DFT results

SevenNet-l3i5 (machine-learned potential) gives La2InGa3Al4 (Amm2) a lowest Γ-point phonon frequency excluding acoustic modes (imaginary reported as negative) of 38.76 cm-1. DFT-PBEsol gives Ti2PtPdGa2 (P-6m2) a bulk modulus B of 170 GPa. DFT-PBEsol gives MgHfRh4Zn2 (P4/mmm) a lowest Γ-point phonon frequency excluding acoustic modes (imaginary reported as negative) of 88.84 cm-1, a phonon-induced electrical resistivity parallel to the basal plane at 300 K of 9.032 μΩ·cm, a c-axis resistivity due to electron-phonon scattering at 300 K of 9.276 μΩ·cm, an electron-phonon mass enhancement parameter λ of 0.169 and a mean free path le of conduction electrons at 300 K of 15.51 nm. DFT-PBEsol predicts that rhombohedral Al3MoHf2 (#166) has an E_form of -0.39 eV per atom. WC predicts that rock-salt HfC (Fm-3m) (+3% biaxial strain in the (111) plane) has a mean atomic volume of 12.9 Å3/atom. DFT-r2SCAN predicts that AuCuInGaTe2Se2 (P1) (remark: doubtful: this method may have relaxed the cell to another structure than the given one) has a maximum zone-centre phonon frequency ω_max of the modelled cell of 234.9 cm-1. PET-OMat-S (machine-learned potential) predicts that orthorhombic AlCd2PN4 (#31) has a bulk modulus B of 154 GPa. DFT-HSE06 gives rhombohedral Ga5P4Sb (#160) (at 4.5 GPa) a calculated direct band gap of 0.712 eV.